Simulation summary

- clean Si(100)-p(2×2) with buckled dimers vs. amorphous SiO2 with 4.1 OH/nm², initial uptake of Si2H6 with no inhibitor, precursor at 10 Pa: transition-state theory on rev-vdW-DF2//r2SCAN+rVV10 (no better than guessing on published processes) (remark: this method missed its lab check on sticking probabilities; first steps on ideal surfaces, not a film's selectivity; one patch of a glass that a learned potential made; the slab has a lower form; this approach missed its lab check on selectivity) log10 of the uptake rate on bare Si over that on SiO2 (400 °C) 9.7